Computed values

pristine RuAl (110) facet, surface Ru atom (bonded to H, 6 Al and 4 Ru, and to Si of the adsorbate; 0.1 Å above the adsorbate-free surface's top heavy atom) beside reacted SiH2I2 (split into SiH (on Ru), H (on Ru), I (on Ru) and I (on Al and Ru)), coverage = 1.00/nm2 by PBEsol ΔSCF on r2SCAN+rVV10 geometries (remark: its lab check passed, but had no case like this; other products may be lower) => E_B(Ru 3d5/2) − E_B(substrate Ru 3d5/2) 0.34 eV